{"compound": "La3FeSiS7", "space_group": "P63", "system": "(10-11) surface, ending in half a plane of S over LaS, from the bulk band edges", "method": "r2SCAN meta-GGA", "electron affinity [eV]": 4.07}
{"compound": "NaLuP2S6", "space_group": "P-1, #2", "system": "(1 0 1) facet, S-terminated, with S and S beneath, from the bulk band edges", "method": "HSE06 hybrid DFT", "electron affinity [eV]": 3.08}
{"compound": "Ca2BiVO6", "space_group": "Cmc21, #36", "system": "(1 1 0) facet, O-terminated, with CaO beneath, from the bulk band edges", "method": "r2SCAN meta-GGA", "electron affinity [eV]": 2.22}
{"compound": "Sr4PtZr3O12", "space_group": "P-1, #2", "system": "(0 0 1) facet, Sr2O2-terminated, with 2 O beneath, from the bulk band edges", "method": "r2SCAN meta-GGA", "electron affinity [eV]": 1.37}
{"compound": "δ-SrSiO3", "system": "(0 0 1) facet, terminated by 2 O, with O beneath, from the bulk band edges", "method": "HSE06 hybrid DFT", "electron affinity [eV]": 0.57}
{"compound": "brannerite-type ZnV2O6", "space_group": "C2/m, #12", "system": "(2 0 -1) facet, O-terminated, with V beneath, from the bulk band edges", "method": "r2SCAN meta-GGA", "electron affinity [eV]": 6.32}
{"compound": "C8H24F6N7NiP", "space_group": "P-1, #2", "system": "(0 1 0) facet, terminated by 2 H, with H and C3H beneath, from the bulk band edges", "method": "HSE06 hybrid DFT", "electron affinity [eV]": 0.58}
{"compound": "ordered AgInTe1.5S0.5", "space_group": "C2, #5", "system": "(1 1 0) facet, Te-terminated, with In beneath, from the bulk band edges", "method": "HSE06 hybrid DFT", "electron affinity [eV]": 4.49}